We ran transition-state theory on optB88-vdW//r²SCAN+rVV10 on isopropanol adsorbed on Ru(0001) (clean surface) (A = 1.01 nm² per cell) (remark: not checked against measurements) and found that its Arrhenius activation energy of molecular desorption (250 °C) is 0.86 eV, its log10 of the rate constant of molecular desorption in s⁻¹ (150 °C) is 6.3, its log10 of the rate constant of molecular desorption in s⁻¹ (250 °C) is 8.3, its log10 of the rate constant of molecular desorption in s⁻¹ (350 °C) is 9.6 and its log10 of the rate constant of molecular desorption in s⁻¹ (450 °C) is 10.6. When dicarbonyl(methylcyclopentadienyl)(nitrosyl)molybdenum adsorbed on a full inhibitor layer of acetylacetone (enol) (bound by Hacac + OH* → C5H7O2* + H2O; 3.6 per nm²) on amorphous Al2O3 surface bearing 7.2 OH groups per nm² (A = 1.11 nm² per cell) is calculated with transition-state theory on r²SCAN+rVV10 (remark: not checked against measurements; one patch of a glass that a learned potential made; the slab has a lower form; with estimated vibrations), the Arrhenius activation energy of molecular desorption (250 °C) is 0.52 eV, the log10 of the prefactor of molecular desorption in s⁻¹ (250 °C) is 17.9, the log10 of the rate constant of molecular desorption in s⁻¹ (150 °C) is 11.6 and the log10 of the rate constant of molecular desorption in s⁻¹ (250 °C) is 12.8. We ran transition-state theory on HSE06-D3(BJ)//r²SCAN+rVV10 on (tert-butyl)(dimethylamino)dimethylsilane adsorbed on methylated a-SiO2 slab modeling SiOCH, bearing 2.8 Si-CH3 groups and 1.4 OH groups per nm² (A = 1.45 nm² per cell) (remark: not checked against measurements; one patch of a glass that a learned potential made; the slab may have a lower form) and found that its Arrhenius activation energy of molecular desorption (250 °C) is 0.82 eV, its log10 of the rate constant of molecular desorption in s⁻¹ (150 °C) is 9.4, its log10 of the rate constant of molecular desorption in s⁻¹ (250 °C) is 11.2 and its log10 of the rate constant of molecular desorption in s⁻¹ (350 °C) is 12.5. We ran transition-state theory on HSE06-D3(BJ)//r²SCAN+rVV10 on tetrakis(dimethylamido)hafnium adsorbed on a full inhibitor layer of chlorotrimethylsilane (bound by SiMe3Cl + H* → SiC3H9* + HCl; 2.5 per nm²), less one molecule per cell, on amorphous HfO2 with 6.7 OH per nm² (1.19 nm² cell) (remark: not checked against measurements; one patch of a glass that a learned potential made; with estimated vibrations) and found that its Arrhenius activation energy of molecular desorption (250 °C) is 1.17 eV, its log10 of the rate constant of molecular desorption in s⁻¹ (150 °C) is 5.1, its log10 of the rate constant of molecular desorption in s⁻¹ (250 °C) is 7.8 and its log10 of the rate constant of molecular desorption in s⁻¹ (350 °C) is 9.6. We ran transition-state theory on r²SCAN+rVV10 on HfCl4 adsorbed on a full inhibitor layer of acetic acid (bound by AcOH + NH2* → C2H3O2* + NH3; 4.3 per nm²), less one molecule per cell, on NH2/NH-terminated amorphous Si3N4 (4.3 NH2/nm², 4.3 NH/nm²) (A = 1.16 nm² per cell) (remark: not checked against measurements; one patch of a glass that a learned potential made; the slab has a lower form; with estimated vibrations) and found that its Arrhenius activation energy of molecular desorption (250 °C) is 2.10 eV, its log10 of the prefactor of molecular desorption in s⁻¹ (250 °C) is 17.1, its log10 of the rate constant of molecular desorption in s⁻¹ (150 °C) is -7.9, its log10 of the rate constant of molecular desorption in s⁻¹ (250 °C) is -3.1 and its log10 of the rate constant of molecular desorption in s⁻¹ (350 °C) is 0.1. We ran transition-state theory on r²SCAN+rVV10 on tricarbonyl(trimethylenemethane)ruthenium adsorbed on a full inhibitor layer of aniline (bound by aniline → C6H6N* + ½ H2; 2.0 per nm²) on bare Co(0001) (1.47 nm² cell) (remark: not checked against measurements; it binds more strongly between the inhibitors; rates may be too high at low temperature; the inhibitors move aside, over an unknown barrier; with estimated vibrations) and found that its Arrhenius activation energy of molecular desorption (250 °C) is 0.57 eV, its log10 of the prefactor of molecular desorption in s⁻¹ (250 °C) is 17.6, its log10 of the rate constant of molecular desorption in s⁻¹ (150 °C) is 10.7, its log10 of the rate constant of molecular desorption in s⁻¹ (250 °C) is 12.1 and its log10 of the rate constant of molecular desorption in s⁻¹ (350 °C) is 12.9. We ran transition-state theory on rev-vdW-DF2//r²SCAN+rVV10 on MoCl5 adsorbed on a full inhibitor layer of benzotriazole (bound by benzotriazole → C6H4N3* + ½ H2; 5.0 per nm²), less one molecule per cell, on pristine TiN(100) (A = 1.78 nm² per cell) (remark: not checked against measurements; it binds more strongly between the inhibitors; its electronic state is in doubt; the adsorbed precursor is ionized, so this holds only at about one per cell; with estimated vibrations) and found that its Arrhenius activation energy of molecular desorption (400 °C) is 0.77 eV, its log10 of the rate constant of molecular desorption in s⁻¹ (250 °C) is 9.4, its log10 of the rate constant of molecular desorption in s⁻¹ (400 °C) is 11.1 and its log10 of the rate constant of molecular desorption in s⁻¹ (550 °C) is 12.1. We ran transition-state theory on optB88-vdW//r²SCAN+rVV10 on RuO4 adsorbed on bare W(110) (1.13 nm² cell) (remark: not checked against measurements; a lower, reacted state exists) and found that its Arrhenius activation energy of molecular desorption (250 °C) is 8.65 eV, its log10 of the rate constant of molecular desorption in s⁻¹ (150 °C) is -85.2, its log10 of the rate constant of molecular desorption in s⁻¹ (250 °C) is -65.5, its log10 of the rate constant of molecular desorption in s⁻¹ (350 °C) is -52.1 and its log10 of the rate constant of molecular desorption in s⁻¹ (450 °C) is -42.5. We ran transition-state theory on rev-vdW-DF2//r²SCAN+rVV10 on MoCl5 adsorbed on a full inhibitor layer of acetic acid (bound by AcOH + OH* → C2H3O2* + H2O; 4.5 per nm²) on hydroxylated monoclinic ZrO2(-111), with 4.5 bridging OH per nm² (1.33 nm² cell) (remark: not checked against measurements; with estimated vibrations) and found that its Arrhenius activation energy of molecular desorption (400 °C) is 0.46 eV, its log10 of the rate constant of molecular desorption in s⁻¹ (250 °C) is 12.0 and its log10 of the rate constant of molecular desorption in s⁻¹ (400 °C) is 13.1. When MoO2Cl2 adsorbed on a full inhibitor layer of (diethylamino)trimethylsilane (bound by SiMe3(NEt2) → C4H10N* + SiC3H9*; 1.3 per nm²), less one molecule per cell, on Mo(110) (clean surface) (A = 1.54 nm² per cell) is calculated with transition-state theory on optB88-vdW//r²SCAN+rVV10 (remark: not checked against measurements; with estimated vibrations), the Arrhenius activation energy of molecular desorption (400 °C) is 4.20 eV, the log10 of the rate constant of molecular desorption in s⁻¹ (250 °C) is -22.3, the log10 of the rate constant of molecular desorption in s⁻¹ (400 °C) is -13.3 and the log10 of the rate constant of molecular desorption in s⁻¹ (550 °C) is -7.6. When 1,2-ethanedithiol adsorbed on Cu(111) (clean surface) (A = 0.88 nm² per cell) is calculated with transition-state theory on r²SCAN+rVV10, the Arrhenius activation energy of molecular desorption (250 °C) is 1.14 eV, the log10 of the prefactor of molecular desorption in s⁻¹ (250 °C) is 17.1, the log10 of the rate constant of molecular desorption in s⁻¹ (150 °C) is 3.6, the log10 of the rate constant of molecular desorption in s⁻¹ (250 °C) is 6.2, the log10 of the rate constant of molecular desorption in s⁻¹ (350 °C) is 7.9 and the log10 of the rate constant of molecular desorption in s⁻¹ (450 °C) is 9.1. We ran transition-state theory on rev-vdW-DF2//r²SCAN+rVV10 on HfCl4 adsorbed on a full inhibitor layer of pyridine (bound by pyridine + H* → C5H6N*; 1.4 per nm²), less one molecule per cell, on amorphous TiO2 surface bearing 4.1 OH groups per nm² (A = 1.46 nm² per cell) (remark: not checked against measurements; one patch of a glass that a learned potential made; with estimated vibrations) and found that its Arrhenius activation energy of molecular desorption (250 °C) is 2.04 eV, its log10 of the rate constant of molecular desorption in s⁻¹ (150 °C) is -6.2, its log10 of the rate constant of molecular desorption in s⁻¹ (250 °C) is -1.5 and its log10 of the rate constant of molecular desorption in s⁻¹ (350 °C) is 1.6. When bis(ethylcyclopentadienyl)ruthenium adsorbed on a full inhibitor layer of aniline (bound by aniline + OH* → C6H6N* + H2O; 4.2 per nm²) on model native oxide of Cu: Cu2O(100), bridging OH coverage 5.6 per nm² (A = 1.43 nm² per cell) is calculated with transition-state theory on HSE06-D3(BJ)//r²SCAN+rVV10 (remark: not checked against measurements; with estimated vibrations), the Arrhenius activation energy of molecular desorption (250 °C) is 0.63 eV, the log10 of the rate constant of molecular desorption in s⁻¹ (150 °C) is 10.8 and the log10 of the rate constant of molecular desorption in s⁻¹ (250 °C) is 12.2. We ran transition-state theory on optB88-vdW//r²SCAN+rVV10 on MoCl5 adsorbed on a full inhibitor layer of butanethiol (bound by BuSH → C4H9S* + H*; 5.1 per nm²) on bare C54-TiSi2(001) (1.57 nm² cell) (remark: not checked against measurements; each molecule is taken to wait as the bound ion; the adsorbed precursor is ionized, so this holds only at about one per cell; the slab has a lower form; with estimated vibrations) and found that its Arrhenius activation energy of molecular desorption (400 °C) is 1.41 eV, its log10 of the rate constant of molecular desorption in s⁻¹ (250 °C) is 3.3, its log10 of the rate constant of molecular desorption in s⁻¹ (400 °C) is 6.3 and its log10 of the rate constant of molecular desorption in s⁻¹ (550 °C) is 8.2.